Ba4F4I3Cl in I4mm by HSE06@PBE -> theoretical band-gap energy 5.13 eV
CdP2 in I4122 by DFT (LDA) -> theoretical band-gap energy 0.61 eV [experimental value: CdP2 (phase not stated): band gap = 1.93 eV (approximate)]
Zn2MgSi3N6 in Cm by DFT (LDA) -> theoretical band-gap energy 1.03 eV
SnHfS3 in Pnma by DFT-HSE06 -> theoretical band-gap energy 1.48 eV
CdGeAs2, thin (110)-oriented layer, about 8 Å thick, orientation given in the ordered crystal's axes, with phosphorus in place of the outermost arsenic by DFT-r2SCAN -> theoretical band-gap energy 0.89 eV
LiY3S3Te2 in P-62m by SCAN -> theoretical band-gap energy 1.89 eV
Ti2SrBaO6 in Fm-3m by PBE0 -> theoretical band-gap energy 4.00 eV [experimental value: Ba0.5Sr0.5TiO3 (alloy, Pm-3m): optical gap = 3.05 eV (film, spin-coated at 5500 rpm on Si(100), annealed 850 C, reflectance Tauc plot)]
AlBN2(010) surface in Cm, 8.2 Å thick by DFT-PBEsol -> theoretical band-gap energy 2.07 eV
rock-salt MgSe in Fm-3m by vdW-DF -> theoretical band-gap energy 1.93 eV [experimental value: MgSe (zinc blende, F-43m): band gap = 4.05 eV (300 K)]
MnPTe3, isolated sheet by HSEsol -> theoretical band-gap energy 0.00 eV
NbHfGe4 in F222 by DFT-r2SCAN -> theoretical band-gap energy 0.00 eV
In5P2Sb3(100) surface in Imm2, 6.6 Å thick by DFT-r2SCAN -> theoretical band-gap energy 0.62 eV
rock-salt SnTe(001) surface, 12.6 Å thick by HSEsol -> theoretical band-gap energy 0.58 eV [experimental value: bulk SnTe (NaCl type, Fm-3m): band gap = 0.18 eV (at L)]
IrSe2 in C2/m by DFT-r2SCAN -> theoretical band-gap energy 0.00 eV [experimental value: IrSe2 (orthorhombic, Pnma): optical gap = 1.0 eV (polycrystal, p-type, approximate value)]
6H-ZnS in P63mc, (10-10) surface, 7.8 Å film by HSE06@PBE -> theoretical band-gap energy 1.99 eV [experimental value: bulk ZnS (6H, P63mc): band gap = 3.84 eV]
BaCa5 in C2/m, (100) surface, 9.8 Å film by PBE+D4 -> theoretical band-gap energy 0.00 eV
ZrHfBr3Cl5 in P1 by DFT-r2SCAN -> theoretical band-gap energy 3.44 eV
ScAlN2 in I41/amd by RPBE -> theoretical band-gap energy 0.99 eV
Nb2Y5LaO14 in C2/m by DFT-PBE -> theoretical band-gap energy 2.94 eV
CdMgS2 in P3m1 by DFT (LDA) -> theoretical band-gap energy 1.79 eV
GaInSSe in P3m1, isolated sheet, 4-layer stack by PBE+D3(BJ) -> theoretical band-gap energy 0.69 eV
In3AlGa2P3As3 in Cm by HSE06@PBE -> theoretical band-gap energy 0.94 eV
InAlSc4N6 in C2/m by LAK -> theoretical band-gap energy 1.52 eV
monoclinic InGaO3 in C2/m, (100) surface, 19.4 Å film by HSE06@PBE (remark: doubtful: differences from other cells or methods may come from unequal k-meshes, smearings or other settings) -> theoretical band-gap energy 3.09 eV [experimental value: bulk InGaO3 (β-Ga2O3 type, C2/m): band gap = 3.3 eV (approximate)]